{"compound": "Sc2Pt4AlSi", "space_group": "Amm2, #38", "system": "(010) facet, 7.1 Å film", "method": "DFT-r2SCAN", "surface energy σ [J/m^2]": 1.9}
{"compound": "Ti5Ru6As", "space_group": "Immm", "system": "(001) surface, 12.9 Å film", "method": "DFT-HSE06", "computed band gap [eV]": 0.0}
{"compound": "Ta3W2Ru", "space_group": "P4/mmm, #123", "system": "(110) facet, 6.8 Å film", "method": "DFT-r2SCAN", "work function Φ [eV]": 4.7}
{"compound": "LaNi4Cu", "space_group": "F-43m", "system": "Ag substituting for Cu, 1 in 4", "method": "DFT-PBEsol", "lattice constant a [Å]": 6.930, "mean dopant–neighbour distance over the 16 closest atoms [Å]": 2.927, "per-atom volume change ΔV/V0 [%]": 1.254}
{"compound": "Sr2Ag2NiO2Se2", "space_group": "I4/mmm, #139", "system": "(100) facet, 4.0 Å film", "method": "PBEsol+SOC", "remark": "doubtful: it includes the strain energy of another functional's geometry", "surface energy σ [J/m^2]": 0.8}
{"compound": "Zr2Ti3NbN6", "space_group": "P3m1, #156", "system": "Sn at the Zr position (site 1 of 2), 1 in 8", "method": "r2SCAN+SOC", "substitution energy [eV]": 6.5}
{"compound": "Pb2TaRuO6", "space_group": "R-3, #148", "system": "(11-20) facet, 5.6 Å film", "method": "r2SCAN+rVV10", "ionization energy [eV]": 4.2}
{"compound": "α-PbO2-type SnO2", "space_group": "Pbcn", "system": "As substituting for O, 1 in 16", "method": "DFT-HSE06", "remark": "doubtful: it includes the strain energy of another functional's geometry", "substitution energy [eV]": 7.1}